Formula, Symmetry, Functional, Remark, Atomic volume [Å³ per atom]
tetragonal indium antimonate, I41/amd, PBEsol, -, 13.6
SrFe2O6, P-31m, PBEsol, not the ground state, 12.2
orthorhombic LaCuAlGa2, Fmm2, PBEsol, -, 18.8
rhombohedral W4Mo3, R-3m, MACE-MPA-0 (machine-learned potential), -, 15.9
Ca2Pd2Mg, Immm, HSE06, -, 23.1
Sb4O2S2TeSe, Cm, rVV10, -, 24.9
monoclinic Cs3K3BrCl2I3, Cm, r²SCAN, -, 44.5
orthorhombic Hf2Pd2LiAg, Amm2, r²SCAN+D3(BJ)-ATM, -, 17.0